DFT results

At the DFT-LDA level, the (11-20) surface of CoNi (R-3m) (7.3 Å film) (remark: doubtful) shows an electron spin polarization in an energy window around E_F of -72.87 %.
According to GGA-PBEsol, A-type Ce2O3 has an electron spin polarization in an energy window around E_F of 93.31 % and a largest atomic spin magnetic moment of 0.888 Bohr magnetons.
At the DFT-LDA level, the (111) surface of L12 Ni3Fe (Pm-3m) (6.0 Å film) (remark: doubtful) shows an electron spin polarization in an energy window around E_F of -55.23 %.
At the GGA-PBEsol level, a Si_Ge center (site 1 of 2) in G-phase Mn6Ni16Ge7 (1 in 7) (remark: doubtful: the average over energy may be far from the value at the Fermi level itself, and can even change the other way) shows an electron spin polarization in an energy window around E_F of -12.05 %.
According to optB86b-vdW, Ti3ZrCrN5 (Cm) has an electron spin polarization in an energy window around E_F of 2.37 % and a largest atomic spin magnetic moment of 1.775 Bohr magnetons.
According to DFT-LDA, inverse Heusler Mn2CoSi (remark: doubtful: the average over energy may be far from the value at the Fermi level itself, and can even change the other way) has an electron spin polarization in an energy window around E_F of 59.84 %.
According to GGA-PBE, Sr2SbVO6 (Pm, no. 6) has an electron spin polarization in an energy window around E_F of 69.48 % and a largest atomic spin magnetic moment of 0.684 Bohr magnetons.
According to GGA-PBE, a (11-20)-oriented surface of CoCu (P-6m2, no. 187) (8.6 Å film) (remark: doubtful) has an electron spin polarization in an energy window around E_F of -63.52 %.
At the AM05 level, a Cu_Ni center in half-Heusler NiMnSb (F-43m, no. 216) (12.5% Cu) (remark: doubtful: the average over energy may be far from the value at the Fermi level itself, and can even change the other way) shows an electron spin polarization in an energy window around E_F of 50.29 %.
According to GGA-PBEsol, a (110)-oriented surface of RhCo4 (I4/m, no. 87) (11.9 Å film) has an electron spin polarization in an energy window around E_F of -51.51 % and a largest atomic spin magnetic moment of 1.967 Bohr magnetons.
According to GGA-PBE, RuFeNiAl (F-43m, no. 216) (remark: doubtful: the average over energy may be far from the value at the Fermi level itself, and can even change the other way) has an electron spin polarization in an energy window around E_F of -40.94 %.
At the GGA-PBEsol level, a slab cut parallel to the (100) plane of RuCo2 (about 9 Å thick ({10-12} on the underlying hexagonal axes), with Rh for the outermost Co) shows an electron spin polarization in an energy window around E_F of -12.11 % and a largest atomic spin magnetic moment of 1.463 Bohr magnetons.
At the rVV10 level, a 2D slab of NiPS4 (C2/m, no. 12) (2 layers) (remark: doubtful: differences from other cells or methods may come from unequal k-meshes, smearings or other settings) shows an electron spin polarization in an energy window around E_F of 57.22 %.
According to GGA-PBE, the (110) surface of L10 NiFe (P4/mmm) (5.3 Å film) (remark: doubtful) has an electron spin polarization in an energy window around E_F of -67.44 %.
At the GGA-PBEsol level, a (100)-oriented surface of CeRuPO (P4/nmm, no. 129) (7.9 Å film) shows an electron spin polarization in an energy window around E_F of 58.55 % and a largest atomic spin magnetic moment of 0.455 Bohr magnetons.
At the optB88-vdW level, a neutral C vacancy (site 2 of 4) in Al3V3C4O4 (Pm) (28-atom cell) shows an electron spin polarization in an energy window around E_F of 48.98 %, a net spin magnetisation per cell of 5.783 Bohr magnetons and a largest atomic spin magnetic moment of 1.470 Bohr magnetons.
At the GGA-PBEsol level, the (110) surface of cubic Mn3Ga (Fm-3m) (4.0 Å film) (remark: not the ground state; doubtful) shows an electron spin polarization in an energy window around E_F of 0.65 % and a largest atomic spin magnetic moment of 2.192 Bohr magnetons.
According to optB88-vdW, a Sr_Ba center in 2H-BaCoO3 (25% Sr) has an electron spin polarization in an energy window around E_F of -70.80 %, a net spin magnetisation per cell of 4 Bohr magnetons and a largest atomic spin magnetic moment of 0.782 Bohr magnetons.
According to GGA-PBE, the (10-10) surface of PdNi2 (P-3m1) (11.4 Å film) has an electron spin polarization in an energy window around E_F of -76.14 %.
According to rVV10, W2Co3Ir (R-3m, no. 166) (remark: doubtful: the result may owe much to the strain of another method's geometry) has an electron spin polarization in an energy window around E_F of -19.77 % and a largest atomic spin magnetic moment of 0.596 Bohr magnetons.
At the PW91 level, Heusler Co2MnSi (Fm-3m) (remark: doubtful: the average over energy may be far from the value at the Fermi level itself, and can even change the other way) shows an electron spin polarization in an energy window around E_F of 51.06 %.
According to GGA-PBE, TaNbCo4 (F-43m, no. 216) (remark: doubtful: the average over energy may be far from the value at the Fermi level itself, and can even change the other way) has an electron spin polarization in an energy window around E_F of -6.78 %.
According to GGA-PBE, a (110)-oriented surface of L10 MnGa (P4/mmm, no. 123) (7.7 Å film) (remark: doubtful) has an electron spin polarization in an energy window around E_F of -8.69 %.
According to GGA-PBEsol, a (11-20)-oriented surface of FeCo2 (P-3m1, no. 164) (6.2 Å film) has an electron spin polarization in an energy window around E_F of -69.53 % and a largest atomic spin magnetic moment of 2.905 Bohr magnetons.